- AlGa2PAs2 [C2/m]: GFN1-xTB (tight binding) mixing energy relative to Al₃PAs₂ and Ga₃PAs₂ in the Immm structure -32.97 meV/atom